DFT results

r2SCAN meta-GGA run on SrCaMgSi2O7 (space group P21) (remark: signs depend on the cell's orientation) finished: ionic contribution to the electro-optic coefficient r22 = -0.95 pm/V, ionic contribution to the electro-optic coefficient r43 = -0.41 pm/V, ionic contribution to the electro-optic coefficient r32 = -0.35 pm/V, ionic contribution to the electro-optic coefficient r12 = -0.37 pm/V, ionic contribution to the electro-optic coefficient r63 = 0.27 pm/V, ionic contribution to the electro-optic coefficient r41 = 0.07 pm/V
r2SCAN meta-GGA run on ZrNbP₃O₁₂ (space group R3c) (remark: signs depend on the cell's orientation) finished: ionic contribution to the electro-optic coefficient r33 = 1.64 pm/V, ionic contribution to the electro-optic coefficient r22 = -0.41 pm/V, ionic contribution to the electro-optic coefficient r13 = -0.19 pm/V, ionic contribution to the electro-optic coefficient r51 = 0.41 pm/V
r2SCAN meta-GGA run on Hf7ZrO16 (space group I-4m2) (remark: signs depend on the cell's orientation) finished: ionic contribution to the electro-optic coefficient r51 = 0.16 pm/V, ionic contribution to the electro-optic coefficient r13 = 0.13 pm/V
r²SCAN and r²SCAN+rVV10 run on potassium zinc bromide K₂ZnBr₄ (space group P2₁) (remark: signs depend on the cell's orientation) finished: ionic contribution to the electro-optic coefficient r32 = -2.57 pm/V, ionic contribution to the electro-optic coefficient r52 = 1.00 pm/V, ionic contribution to the electro-optic coefficient r22 = 0.00 pm/V, ionic contribution to the electro-optic coefficient r43 = -0.31 pm/V, ionic contribution to the electro-optic coefficient r12 = -0.10 pm/V, ionic contribution to the electro-optic coefficient r63 = 0.14 pm/V
r²SCAN and r²SCAN+rVV10 run on silver indium aluminum telluride Ag₂InAlTe₄ (space group I4̄) (remark: signs depend on the cell's orientation) finished: ionic contribution to the electro-optic coefficient r41 = 0.99 pm/V, ionic contribution to the electro-optic coefficient r63 = 0.64 pm/V, ionic contribution to the electro-optic coefficient r13 = -0.08 pm/V, ionic contribution to the electro-optic coefficient r51 = -0.10 pm/V
r²SCAN and r²SCAN+rVV10 run on CuLa₃GeSe₇ (space group P6₃) (remark: signs depend on the cell's orientation) finished: ionic contribution to the electro-optic coefficient r51 = 0.01 pm/V, ionic contribution to the electro-optic coefficient r13 = -0.12 pm/V, ionic contribution to the electro-optic coefficient r33 = 0.70 pm/V, ionic contribution to the electro-optic coefficient r41 = -0.16 pm/V
r2SCAN meta-GGA run on Ti₃TeO₈ (space group P1) (remark: signs depend on the cell's orientation) finished: ionic contribution to the electro-optic coefficient r22 = 2.52 pm/V, ionic contribution to the electro-optic coefficient r42 = -1.56 pm/V, ionic contribution to the electro-optic coefficient r31 = -1.34 pm/V, ionic contribution to the electro-optic coefficient r11 = -2.00 pm/V, ionic contribution to the electro-optic coefficient r41 = -1.77 pm/V, ionic contribution to the electro-optic coefficient r51 = 1.28 pm/V
r2SCAN meta-GGA run on Y2GeMoO8 (space group I-4) (remark: signs depend on the cell's orientation) finished: ionic contribution to the electro-optic coefficient r41 = -2.37 pm/V, ionic contribution to the electro-optic coefficient r63 = -1.20 pm/V, ionic contribution to the electro-optic coefficient r51 = -0.76 pm/V, ionic contribution to the electro-optic coefficient r13 = -0.54 pm/V
r2SCAN meta-GGA run on alpha-Ge₃N₄ (remark: signs depend on the cell's orientation) finished: ionic contribution to the electro-optic coefficient r11 = -0.02 pm/V, ionic contribution to the electro-optic coefficient r13 = 0.01 pm/V, ionic contribution to the electro-optic coefficient r51 = -0.01 pm/V, ionic contribution to the electro-optic coefficient r33 = 0.21 pm/V
r2SCAN meta-GGA run on cubic Sn₂K₂O₃ (remark: signs depend on the cell's orientation) finished: ionic contribution to the electro-optic coefficient r41 = 0.17 pm/V
r²SCAN and r²SCAN+rVV10 run on In2Te2Se (space group Cc) (remark: signs depend on the cell's orientation) finished: ionic contribution to the electro-optic coefficient r33 = -7.30 pm/V, ionic contribution to the electro-optic coefficient r23 = 3.53 pm/V, ionic contribution to the electro-optic coefficient r21 = -0.83 pm/V, ionic contribution to the electro-optic coefficient r62 = -0.63 pm/V, ionic contribution to the electro-optic coefficient r13 = 2.13 pm/V, ionic contribution to the electro-optic coefficient r11 = -0.37 pm/V
r2SCAN meta-GGA run on P₂Se₂O₉ (space group Cc) (remark: signs depend on the cell's orientation) finished: ionic contribution to the electro-optic coefficient r51 = -8.99 pm/V, ionic contribution to the electro-optic coefficient r11 = -5.70 pm/V, ionic contribution to the electro-optic coefficient r33 = 3.40 pm/V, ionic contribution to the electro-optic coefficient r31 = -3.53 pm/V, ionic contribution to the electro-optic coefficient r13 = 3.56 pm/V, ionic contribution to the electro-optic coefficient r62 = -2.51 pm/V
r2SCAN meta-GGA run on Ruddlesden-Popper Ti₂Ca₃O₇ (remark: signs depend on the cell's orientation) finished: ionic contribution to the electro-optic coefficient r33 = 33.1 pm/V, ionic contribution to the electro-optic coefficient r23 = 17.0 pm/V, ionic contribution to the electro-optic coefficient r42 = 16.7 pm/V, ionic contribution to the electro-optic coefficient r13 = 9.18 pm/V, ionic contribution to the electro-optic coefficient r51 = 1.36 pm/V
r²SCAN and r²SCAN+rVV10 run on magnesium zinc selenide Mg₄ZnSe₅ (space group R3m) (remark: signs depend on the cell's orientation) finished: ionic contribution to the electro-optic coefficient r22 = 0.26 pm/V, ionic contribution to the electro-optic coefficient r33 = -0.50 pm/V, ionic contribution to the electro-optic coefficient r13 = 0.12 pm/V, ionic contribution to the electro-optic coefficient r51 = 0.29 pm/V
r2SCAN meta-GGA run on Al₁₁O₁₅N (space group P1) (remark: signs depend on the cell's orientation) finished: ionic contribution to the electro-optic coefficient r12 = 0.11 pm/V, ionic contribution to the electro-optic coefficient r33 = 0.04 pm/V, ionic contribution to the electro-optic coefficient r61 = 0.03 pm/V, ionic contribution to the electro-optic coefficient r43 = -0.04 pm/V, ionic contribution to the electro-optic coefficient r22 = 0.03 pm/V, ionic contribution to the electro-optic coefficient r51 = -0.02 pm/V
r2SCAN meta-GGA run on lanthanum molybdenum oxide La₂MoO₆ (space group I4̄2m) (remark: signs depend on the cell's orientation) finished: ionic contribution to the electro-optic coefficient r41 = 2.09 pm/V, ionic contribution to the electro-optic coefficient r63 = 2.00 pm/V
r2SCAN meta-GGA run on gallium aluminum nitride GaAl₇N₈ (space group Cm) (remark: signs depend on the cell's orientation) finished: ionic contribution to the electro-optic coefficient r11 = -1.52 pm/V, ionic contribution to the electro-optic coefficient r21 = 0.76 pm/V, ionic contribution to the electro-optic coefficient r31 = 0.76 pm/V, ionic contribution to the electro-optic coefficient r53 = 0.51 pm/V, ionic contribution to the electro-optic coefficient r62 = 0.50 pm/V, ionic contribution to the electro-optic coefficient r23 = -0.01 pm/V
r²SCAN and r²SCAN+rVV10 run on AlAgTeSe (space group Cc) (remark: signs depend on the cell's orientation) finished: ionic contribution to the electro-optic coefficient r42 = -0.77 pm/V, ionic contribution to the electro-optic coefficient r51 = 0.80 pm/V, ionic contribution to the electro-optic coefficient r23 = -0.51 pm/V, ionic contribution to the electro-optic coefficient r13 = 0.54 pm/V, ionic contribution to the electro-optic coefficient r53 = 0.20 pm/V, ionic contribution to the electro-optic coefficient r11 = 0.30 pm/V
r2SCAN meta-GGA run on cristobalite-type BAsO4 (space group I-4) (remark: signs depend on the cell's orientation) finished: ionic contribution to the electro-optic coefficient r13 = -0.78 pm/V, ionic contribution to the electro-optic coefficient r63 = -0.27 pm/V, ionic contribution to the electro-optic coefficient r51 = -0.52 pm/V, ionic contribution to the electro-optic coefficient r41 = -0.12 pm/V
r2SCAN meta-GGA run on ZrTa(PO4)3 (space group R3c) (remark: signs depend on the cell's orientation) finished: ionic contribution to the electro-optic coefficient r33 = 0.64 pm/V, ionic contribution to the electro-optic coefficient r22 = -0.17 pm/V, ionic contribution to the electro-optic coefficient r13 = -0.05 pm/V, ionic contribution to the electro-optic coefficient r51 = 0.18 pm/V
r²SCAN and r²SCAN+rVV10 run on ZnBaOTe (space group P6₃mc) (remark: signs depend on the cell's orientation) finished: ionic contribution to the electro-optic coefficient r33 = -2.71 pm/V, ionic contribution to the electro-optic coefficient r13 = -0.02 pm/V, ionic contribution to the electro-optic coefficient r51 = -0.13 pm/V
r²SCAN and r²SCAN+rVV10 run on gallium selenide GaSe (space group P6̄m2) (remark: signs depend on the cell's orientation) finished: ionic contribution to the electro-optic coefficient r22 = -0.04 pm/V
r2SCAN meta-GGA run on Sr₂GeO₄ (space group Pna2₁) (remark: signs depend on the cell's orientation) finished: ionic contribution to the electro-optic coefficient r33 = 0.51 pm/V, ionic contribution to the electro-optic coefficient r13 = -0.37 pm/V, ionic contribution to the electro-optic coefficient r42 = -0.18 pm/V, ionic contribution to the electro-optic coefficient r23 = -0.14 pm/V, ionic contribution to the electro-optic coefficient r51 = 0.05 pm/V
r2SCAN meta-GGA run on calcium zinc aluminum oxide Ca₃ZnAl₄O₁₀ (space group Pca2₁) (remark: signs depend on the cell's orientation) finished: ionic contribution to the electro-optic coefficient r33 = -0.24 pm/V, ionic contribution to the electro-optic coefficient r51 = 0.19 pm/V, ionic contribution to the electro-optic coefficient r13 = -0.15 pm/V, ionic contribution to the electro-optic coefficient r23 = 0.20 pm/V, ionic contribution to the electro-optic coefficient r42 = 0.11 pm/V
r²SCAN and r²SCAN+rVV10 run on Cd₂TeS (space group I4̄2d) (remark: signs depend on the cell's orientation) finished: ionic contribution to the electro-optic coefficient r41 = 0.97 pm/V, ionic contribution to the electro-optic coefficient r63 = 0.87 pm/V
r²SCAN and r²SCAN+rVV10 run on CaSb₂F₁₂ (space group C2) (remark: signs depend on the cell's orientation) finished: ionic contribution to the electro-optic coefficient r61 = -0.52 pm/V, ionic contribution to the electro-optic coefficient r22 = 0.44 pm/V, ionic contribution to the electro-optic coefficient r12 = -0.41 pm/V, ionic contribution to the electro-optic coefficient r41 = 0.11 pm/V, ionic contribution to the electro-optic coefficient r52 = -0.10 pm/V, ionic contribution to the electro-optic coefficient r32 = -0.07 pm/V
r2SCAN meta-GGA run on Y6MgSi2S14 (space group P3) (remark: signs depend on the cell's orientation) finished: ionic contribution to the electro-optic coefficient r13 = -1.40 pm/V, ionic contribution to the electro-optic coefficient r33 = 1.00 pm/V, ionic contribution to the electro-optic coefficient r51 = -0.21 pm/V, ionic contribution to the electro-optic coefficient r41 = 0.13 pm/V, ionic contribution to the electro-optic coefficient r22 = 0.05 pm/V, ionic contribution to the electro-optic coefficient r11 = -0.03 pm/V
r2SCAN meta-GGA run on PN₂H (space group P2₁2₁2₁) (remark: signs depend on the cell's orientation) finished: ionic contribution to the electro-optic coefficient r41 = 1.46 pm/V, ionic contribution to the electro-optic coefficient r63 = 0.57 pm/V, ionic contribution to the electro-optic coefficient r52 = 0.51 pm/V
r2SCAN meta-GGA run on sodium tin oxide Na₄SnO₃ (space group Cc) (remark: signs depend on the cell's orientation) finished: ionic contribution to the electro-optic coefficient r51 = -0.12 pm/V, ionic contribution to the electro-optic coefficient r13 = -0.25 pm/V, ionic contribution to the electro-optic coefficient r31 = 0.08 pm/V, ionic contribution to the electro-optic coefficient r53 = 0.27 pm/V, ionic contribution to the electro-optic coefficient r11 = 0.40 pm/V, ionic contribution to the electro-optic coefficient r23 = -0.07 pm/V
r²SCAN and r²SCAN+rVV10 run on SeS (space group C2) (remark: signs depend on the cell's orientation) finished: ionic contribution to the electro-optic coefficient r63 = -0.21 pm/V, ionic contribution to the electro-optic coefficient r22 = -0.77 pm/V, ionic contribution to the electro-optic coefficient r52 = -0.26 pm/V, ionic contribution to the electro-optic coefficient r41 = 0.22 pm/V, ionic contribution to the electro-optic coefficient r12 = 0.69 pm/V, ionic contribution to the electro-optic coefficient r43 = -0.73 pm/V
r2SCAN meta-GGA run on Ti₃O₃N₂ (space group Cm) (remark: signs depend on the cell's orientation) finished: ionic contribution to the electro-optic coefficient r23 = 5.76 pm/V, ionic contribution to the electro-optic coefficient r53 = -3.11 pm/V, ionic contribution to the electro-optic coefficient r33 = 3.48 pm/V, ionic contribution to the electro-optic coefficient r42 = 1.86 pm/V, ionic contribution to the electro-optic coefficient r31 = -1.42 pm/V, ionic contribution to the electro-optic coefficient r62 = 1.48 pm/V
r2SCAN meta-GGA run on scandium titanium oxide Sc₄Ti₃O₁₂ (space group P1) (remark: signs depend on the cell's orientation) finished: ionic contribution to the electro-optic coefficient r11 = -6.60 pm/V, ionic contribution to the electro-optic coefficient r31 = -3.49 pm/V, ionic contribution to the electro-optic coefficient r21 = -3.06 pm/V, ionic contribution to the electro-optic coefficient r62 = -2.66 pm/V, ionic contribution to the electro-optic coefficient r12 = 2.44 pm/V, ionic contribution to the electro-optic coefficient r33 = 2.20 pm/V